Simulation summary

With r²SCAN, we obtain for PdSn3 (Cmce) (+2% biaxial strain in the (100) plane) a first-shell Pd bond distance (max.) of 2.939 Å and an ε_zz (z normal to the (100) plane) of -1.630 %.

Calculations on NaGdO2 (R-3m) with GGA-PBEsol yield a ρ of 6.208 g/cc, an average distance from each atom to its closest neighbor of 2.370 Å, an a-axis length of 3.446 Å, a unit-cell parameter c of 16.55 Å and a mean bond length between the Gd site and its 6 nearest neighbours of 2.313 Å.

Calculations on Ba3SrPd4Te4 (C2) (+1.5% (010) biaxial strain) with GGA-PBEsol yield a strain energy per atom of 3.248 meV per atom and a mean biaxial stress (tension positive) of 1.338 GPa.

Calculations on Au2HgSiSSe3 (Cm) with HSE (remark: doubtful: it relaxed to a cell whose proportions differ from the given one's by over 8%) yield a theoretical band gap E_g of 1.63 eV.